Computed values

compound, symmetry, system, functional, remark, result, experiment
triclinic Al₂As₂Ga₃InSb₄, "P1, triclinic", P1 order with 36% unlike pairs, r2SCAN, doubtful: the cell may not be fully relaxed, theoretical VBM–CBM gap 0.59 eV, -
orthorhombic CoGeSi, "Pnma, orthorhombic", +2% uniaxial strain along [010], r2SCAN, -, atomic volume 14.1 Å³/atom, -
Nb5B6, Cmmm, +0.5% biaxial strain in the (001) plane, r2SCAN, -, atomic volume 10.9 Å³/atom, -
rhombohedral Hg₂Pb₃S₄Te, "R3m, rhombohedral", at 6 GPa, PBEsol, -, atomic volume 22.9 Å³/atom, -
monoclinic C₂I₄O₂Pt₂, "C2/c, monoclinic", +0.8% biaxial strain in the (010) plane, sX-LDA, -, theoretical lowest direct bandgap 2.143 eV, -
tetragonal In₃MnRu₂, "P4/mmm, tetragonal", on the lattice of MnCo2In3, HSE06, -, magnetization M 0.66 μB/atom, -
orthorhombic CuMo₁₄Nb, "Cmmm, orthorhombic", at 8 GPa, r2SCAN, -, electronic DOS in a window of about ±0.4 eV centered on the Fermi energy 0.616 states/eV per atom, -
orthorhombic N₄Zr₃, "Pnma, orthorhombic", -, HSE06, -, theoretical lowest direct bandgap 2.018 eV, "N4Zr3 (cubic (c-N4Zr3), I-43d): band gap = 1.6 eV"